| formula | symmetry | case | method | remark | isotropic hyperfine constant a_iso of ¹³⁹La [MHz] | b(¹³⁹La) (A∥ = a_iso + 2b) [MHz] |
|---|---|---|---|---|---|---|
| hexagonal La2O3 | P-3m1 | N on O's site next to interstitial H, charge -1, spin 1/2, on the O site with 6 La at a mean 2.73 Å, about C3v symmetry, nucleus: La with 7 O at 2.36 to 2.82 Å, 4.23 Å from the atom with the most spin, mean of 3 alike | r2SCAN on HSE06 geometries | hardly checked against measurements for such a metal; this charge is never the stable one; the orbital term is left out, and may be large; the isotropic part lacks core polarization | -9.11 | 2.11 |